The reaction P-O + HF → P-F + H-O of one molecule with one P-O bond in borophosphosilicate glass with three B and two P to 14 Si (modelled as Si28B6P4O75) (at one 1.57 Å bond picked for a low transition state and for a low product, with the attacked P bonded to 4 O, and the leaving O to 1 P and 1 Si at an angle of 151° to the bond, with the molecule beside it, before it reacts) was studied in r2SCAN+rVV10 (remark: the glass is a bond-switching model), where its distance from the attacked P to the leaving O equals 1.55 Å, its distance from the attacked P to the molecule's F equals 3.14 Å, its distance from the molecule's F to the transferred H equals 0.97 Å and its distance from the leaving O to the transferred H equals 3.88 Å.
Within r2SCAN+rVV10, the reaction P-O + NH3 → P-NH2 + H-O of one molecule with one P-O bond in phosphosilicate glass with one P to eight Si (modelled as Si32P4O74) (at one 1.57 Å bond picked as typical, with the attacked P bonded to 4 O, and the leaving O to 1 P and 1 Si at an angle of 134° to the bond, with the molecule beside it, before it reacts) (remark: the glass is a bond-switching model) is found to have a distance from the attacked P to the leaving O of 1.57 Å, a distance from the attacked P to the molecule's N of 5.43 Å, a distance from the molecule's N to the transferred H of 1.02 Å and a distance from the leaving O to the transferred H of 5.97 Å.